First-principles data

Within r2SCAN+rVV10, Pnma NiGe(101) on P6/mmm ThNi2(10-11) is found to have a work of separation W_sep of 3.10 J/m2, a shortest interfacial contact distance of 2.37 Å and a contact potential difference of 1.33 eV.
Within r2SCAN with HSE06 band edges, a Pt₃Ga contact to 4H-SiC(0001) (remark: this method failed its lab check) is found to have an electron Schottky barrier of 1.96 eV and a hole Schottky barrier of 1.18 eV.
a LaZn(100)/SnF₃(100) stack was studied in r2SCAN+rVV10 with HSE06 band edges (remark: this method failed a lab check: a barrier's change between two metals on one substrate), where its electron Schottky barrier equals 0.30 eV and its hole Schottky barrier equals 3.67 eV.
an Y₅Ge₃ contact to c-BN(110) was studied in r2SCAN with HSE06 band edges (remark: this method failed its lab check), where its electron Schottky barrier equals 2.52 eV and its hole Schottky barrier equals 3.26 eV.